First-principles data

When ZrCl4 adsorbed on a full inhibitor layer of butanethiol (bound by BuSH → C4H9S* + ½ H2; 6.1 per nm²), less one molecule per cell, on bare W(110) (1.48 nm² cell, gas at 10 Pa) is calculated with transition-state theory on rev-vdW-DF2//r2SCAN+rVV10 (remark: not checked against measurements; it binds more strongly between the inhibitors; rates may be too high at low temperature; the reference layer relaxed to a lower form; with estimated vibrations), the base-10 logarithm of the equilibrium fractional coverage of the intact adsorbate at 250 °C, without reactions is -9.5.